| formula | symmetry | case | functional | remark | result |
|---|---|---|---|---|---|
| Cu2FN | P-4m2, no. 115 | carbon substituting for nitrogen, 1 in every 8 substituted | DFT-PBEsol | - | substitution energy 1.4 eV |
| Fe2NiRu (110) | P4/mmm, no. 123 | 4.2 Å slab | DFT-PBE | - | density of states within about 0.2 eV of the Fermi level 1.436 states/eV per atom; spin polarisation near the Fermi level 5.59 %; largest spin moment on one atom 2.971 μB |
| NiPd3Sn4Zr4 | P-43m, no. 215 | - | DFT (r2SCAN) | - | volume 21 Å³ per atom |
| gold(I) iodide | P4_2/ncm, no. 138 | sheet, 2 monolayers | DFT (LDA) | - | electron affinity 3.5 eV |
| chromium silicon telluride | R-3, no. 148 | sheet, thickness 1 layer | hybrid DFT (HSE06) | - | largest spin moment on one atom 3.405 μB |
| Bi2Se3Te3Y2 | P1, no. 1 | iodine substituting for selenium (site 1 of 3), 1 in every 9 substituted | DFT-PBEsol | - | computed widest gap near the Fermi level 0.647 eV; computed gap between filled and empty levels 0.000 eV |
| sodium sulfate-V | - | platinum substituting for sodium, 1 in every 8 substituted | DFT (r2SCAN) | - | lattice constant a 5.893 Å; lattice constant b 9.824 Å; lattice constant c 12.08 Å; mean distance from the doped site to its 6 nearest neighbours 2.537 Å; change in volume per atom 1.016 % |
| Fe3NiB4 | Pm | - | DFT-PBE | doubtful: it includes the strain energy of another functional's geometry | energy of mixing from FeB and NiB in the Pnma structure -5.963 meV/atom |